DFT results

bond scission of adsorbed HCHO that gives CH2* and O* on ruthenium (10-11)
functional: optB88-vdW//rev-vdW-DF2
remark: the same calculation in rev-vdW-DF2 missed its lab check
forward activation barrier from the adsorbed reactant: 0.65 eV
E_a,app (from the gas-phase reactant): -1.20 eV

non-crystalline In2O3, O atom (neighbours In at 2.08 Å (which has 5 O), In at 2.13 Å (5 O), In at 2.38 Å (6 O), In at 2.64 Å (6 O); 3.89 Å from the defect) at an O vacancy (charge 0; the missing O was bonded to 4 In; nearest metals In at 1.8 Å, In at 2.2 Å, In at 2.9 Å, In at 3.0 Å and In at 3.1 Å)
functional: r2SCAN ΔSCF
remark: not checked against measurements; a learned potential made the glass; it may ionize in a larger cell; includes a lasting rearrangement of the glass
O 1s binding energy relative to the average for oxygen in the defect-free film: -0.25 eV

the reaction H2O* + I* → HI* + OH* on Mo(321)
functional: RPBE//rev-vdW-DF2
activation energy relative to the separately adsorbed reactants: 1.11 eV

amorphous oxide of In and Ga in the atomic ratio 1:1, In atom (with a share of the trapped electrons; neighbours O at 2.11, 2.16, 2.24, 2.25 and 2.28 Å; nearest metal In at 2.91 Å; 2.39 Å from the defect) at an O vacancy holding one H (charge -1; as H on metal; the missing O was bonded to 3 In and 1 Ga; nearest metals In at 2.0 Å, Ga at 2.1 Å, In at 2.2 Å, In at 2.4 Å and Ga at 3.2 Å)
functional: LAK on r2SCAN geometries
remark: such values missed their lab check, which had only other elements; a learned potential made the glass; it may ionize in a larger cell; metals trap two of the electrons, and in HSE06 such forms are almost never as stable as charge +1
nuclear quadrupole interaction constant C_Q(¹¹⁵In): -133 MHz
EFG asymmetry parameter η: 0.37

polar orthorhombic (Pca21) HfO2 with Pb on 3.12% of the cation sites and compensating vacancies on 1.56% of the O sites, stress-free, one quasi-random Hf31PbO63 cell
functional: hybrid DFT (HSE06)
remark: not checked against measurements
calculated electronic band gap (counting any defect levels): 4.32 eV

interstitial O2 in amorphous InGaZnO_x (In:Ga:Zn = 2:1:1)
functional: DD-PBE0
remark: a learned potential made the glass; not checked against measurements, and a related check on crystals missed
standard deviation of the (0/-2) charge transition level across sites adjacent to voids: 0.29 eV
standard deviation of the (0/-1) charge transition level across sites adjacent to voids: 0.34 eV
standard deviation of the (-1/-2) charge transition level across sites adjacent to voids: 0.39 eV

diamond cubic silicon (Fd-3m), substitutional As next to substitutional As, in its lowest form at each charge
functional: DFT (r2SCAN)
remark: the pair may not be bound
Ω_rel for q = +2 with E_F at the valence-band maximum: 6.0 Å3
relaxation volume for q = +2, E_F at the CBM: 0.3 Å3
sensitivity of the defect formation energy to biaxial tensile strain in the (001) plane, charge state +2, electron chemical potential at the VBM: -46 meV/%
dE_f/dε (uniaxial stress ∥ [110], tensile ε > 0, q = +2, E_F = E_VBM): -21 meV/%

amorphous InGaZnO4 of low density (5.24 g/cm³), Ga atom (bonded to 4 O; 3.48 Å from the defect) at interstitial H (charge +1; as a hydroxyl; nearest metals Ga at 2.4 Å, Ga at 2.5 Å, Ga at 2.5 Å, Ga at 2.6 Å and Zn at 2.8 Å)
functional: LAK on r2SCAN geometries
remark: such values missed their lab check; a learned potential made the glass; the sign means little, as η is near 1
NQCC C_Q for Ga-71: -19.4 MHz

corundum (aluminium oxide), Fe interstitial, charge 0, spin 1, about S6 symmetry, nucleus: Al with 6 O at 1.87 to 2.05 Å and 1 Fe at 2.13 Å, 2.13 Å from the atom with the most spin, mean of 2 alike
functional: PBEsol on HSE06 geometries
²⁷Al quadrupolar coupling constant: -10.7 MHz
net spin within the atom's Voronoi cell: -0.022 electrons

pristine Ir(111), B atom (bonded to 3 H, and to 3 Ir of the surface) of intact adsorbed BH3, coverage 0.98 per nm²
functional: RPBE ΔSCF on r2SCAN+rVV10 geometries
remark: its lab check passed, but had no case like this; at best metastable, as a reacted form is lower
B 1s BE (vs. E_F, one-point calibration to experiment): 189.44 eV

gas-phase ion-pair formation e⁻ + RuCpCl → RuCl⁺ + Cp⁻ + e⁻
functional: ωB97M-V//ωB97X-D3(BJ)
remark: not checked against measurements; unsure, as CCSD(T) disagrees
E_th (thermochemical, 0 K): 10.75 eV

conversion of adsorbed C2H4 and adsorbed oxygen into adsorbed CH2CH and adsorbed OH on Cu(111)
functional: r2SCAN+rVV10//rev-vdW-DF2
remark: not checked against measurements
reaction energy relative to isolated adsorbed species, without coadsorbate interactions: -0.02 eV